Simulation summary

formula; space group; case; experimental value; functional; remark; result
Ir2FeNi; I-4m2; -; -; r²SCAN+rVV10; -; computed Eg 0.00 eV
Cd2Zn3Te5; I-4m2; -; -; MACE-MPA-0 (machine-learned potential); -; volume 32.5 Å^3/atom
Na2SnF6; P-31m; -; -; GGA-PBEsol; -; volume 13.8 Å^3/atom
gamma-GaSe; -; -; highest zone-centre phonon = 307.4 cm⁻¹ (γ, single crystal, 298 K, A1 mode, Raman scattering); rVV10; without LO-TO splitting; top zone-centre optical mode 287 cm^-1
NbAlCo4; F-43m; -; -; GGA-PBEsol; without LO-TO splitting; top zone-centre optical mode 405 cm^-1
Ti2V3Cu; R-3m; -; -; GGA-PBEsol; -; "density of states within about 0.2 eV of the Fermi energy 1.126 states/eV per atom; Voigt–Reuss–Hill shear modulus 74.34 GPa; Young's modulus (Voigt–Reuss–Hill average) 193.9 GPa; elastic constant C11 251.9 GPa; elastic constant C12 127.5 GPa; elastic constant C13 104.4 GPa"
MoFe2ScN; P4/mmm; -; -; TM; -; formation energy from the elements -0.18 eV per atom
Zr2S3Se; P3m1; -; -; rev-vdW-DF2; -; formation energy from the elements -1.46 eV per atom
SrLaAu2P2; P-3m1; -; -; GGA-PBEsol; -; "elastic constant C33 110.4 GPa; elastic constant C44 39.04 GPa; Drude plasma energy ħω_p averaged over directions 2.464 eV; in-plane Drude plasma frequency 2.862 eV; Drude plasma energy ħω_p along the c axis 1.355 eV; direction-averaged ρλ 30.66 10⁻¹⁶ Ω m²"
BaAgAu2Ga; I-4m2; -; -; AM05; -; volume 23.1 Å^3/atom
D019 YAl3; -; -; -; r²SCAN; doubtful; density of states within about 0.2 eV of the Fermi energy 0.280 states/eV per atom
Mg4Zn3CdIn4; P-43m; -; -; r²SCAN; -; volume 22.4 Å^3/atom
Ga2Te3; I41md; -1.5% biaxial strain in the (001) plane; -; GGA-PBEsol; -; volume 33.6 Å^3/atom
Ti6Ga2C; P4/mmm; +2% uniaxial strain along [001]; -; GGA-PBEsol; -; volume 14.9 Å^3/atom
Ti3Mn3IrRh2Sn3; Imm2; -; -; HSE06; -; computed Eg 0.87 eV
BaZnO2; Cmcm; -0.5% biaxial strain in the (001) plane; -; r²SCAN; -; "strain energy per atom 0.567 meV atom⁻¹; average in-plane stress (σxx + σyy)/2 (tensile > 0) -1.165 GPa"